crystal & space group & case & functional & density of states within about 0.2 eV of the Fermi level [states/eV per atom] & spin polarisation near the Fermi level [%] & largest spin moment on one atom [μB] & energy relative to the unstrained cell [meV/atom] & uniaxial stress, positive in tension [GPa] \\
\hline
FePtNi6 & P4/mmm & +3% uniaxial strain along [110] & DFT (PBE) & 1.265 & -66.72 & 2.882 & 7.293 & 6.232 \\